Computed values

[r²SCAN] Y₃RhIr₂ZnSn₂ [Amm2]: V_zz(Ir) = 34.1 ×10²¹ V/m², η_Q(Ir) = 0.53, Ir NQCC (absolute value) = 673 MHz, maximum iridium nuclear quadrupole resonance (NQR) frequency = 352 MHz
[r2SCAN with spin–orbit coupling] MnNi₉In₂ [P4/mmm]: Mn orbital magnetic moment (spin quantization axis along c) = 0.015 μ_B, orbital magnetic moment of manganese with spins along the a axis = 0.014 μ_B